Computed values

Si2PF11 in P3m1 / G0W0 with the Bethe-Salpeter equation (from r²SCAN) (remark: estimated for the indirect exciton, with the direct one at 8.26 eV) / calculated optical band gap (G0W0-BSE): 7.77 eV
ScAlCO in R-3m / G0W0 with the Bethe-Salpeter equation (from r²SCAN) (remark: estimated for the indirect exciton, with the direct one at 2.66 eV) / calculated optical band gap (G0W0-BSE): 1.34 eV
Na2O2 in P-62m / G0W0 with the Bethe-Salpeter equation (from r²SCAN) (remark: estimated for the indirect exciton, with the direct one at 3.87 eV) / calculated optical band gap (G0W0-BSE): 3.41 eV
CaB4O7 in Pmn21 / G0W0 with the Bethe-Salpeter equation (from r²SCAN) (remark: estimated for the indirect exciton, with the direct one at 9.74 eV) / calculated optical band gap (G0W0-BSE): 9.36 eV
Cs2Nb3TcO12 in R3m / G0W0 with the Bethe-Salpeter equation (from r²SCAN) / calculated optical band gap (G0W0-BSE): 2.28 eV / lowest zero-momentum exciton energy EX (G0W0/BSE): 2.28 eV / calculated excitonic binding energy entering the optical bandgap: 0.60 eV
(NH4)3Si4H8Cl3 in P2 / G0W0 with the Bethe-Salpeter equation (from r²SCAN) / calculated optical band gap (G0W0-BSE): 4.13 eV / lowest zero-momentum exciton energy EX (G0W0/BSE): 4.13 eV / calculated excitonic binding energy entering the optical bandgap: 0.88 eV
CaTiSiO5 in C2/c / G0W0 with the Bethe-Salpeter equation (from r²SCAN) (remark: estimated for the indirect exciton, with the direct one at 4.35 eV) / calculated optical band gap (G0W0-BSE): 4.28 eV